DFT results

transition-state theory on r2SCAN+rVV10 predicts that the reaction La-O + H2O → La-OH + H-O of one molecule with one La-O bond in La$_2$Si$_2$O$_7$ in non-crystalline form (for one 2.16 Å La–O bond chosen for its low-energy transition state, attacked La coordinated by 6 O, leaving O by 3 La, La–O–La angles 127° and 138° to that bond) (remark: not checked against measurements; a learned potential made the glass; other bonds change too; may be several orders of magnitude too high; the search is unsure in glasses with a metal; the attacked bond doesn't fully break; a higher saddle may lie on the way; no tunnelling or back reaction) has a log₁₀ k (k in s⁻¹, from the reactant complex, 25 °C) of 4.5 and a log10 of the rate in s⁻¹, normalized per bond, at the equilibrium gas loading for 1 bar and 25 °C of 4.5.